DFT results

## AuAl in P63/mmc, on the lattice of AuSn
r²SCAN results
⟨dNN⟩: 2.834 Å
⟨dNN⟩ (Al site, 6-fold coordination): 2.877 Å

## Au5InSb in P4/mmm, on the lattice of Pd5InSb
r²SCAN results
⟨dNN⟩: 2.707 Å
average Au-site bond length (first coordination sphere): 2.811 Å

## Cs₃Rb₂CuSb₂ in No. 166, [0001], [11-20] shear strain component = +4.5%
r²SCAN results
⟨dNN⟩: 3.287 Å
shortest Cs–X distance (X in the first shell): 3.694 Å
maximum first-shell Cs–neighbour separation r_max: 4.648 Å

## RbAu₃S₂ in No. 164, same cell size and shape as RbAu₃Se₂
HSE results
⟨dNN⟩: 2.582 Å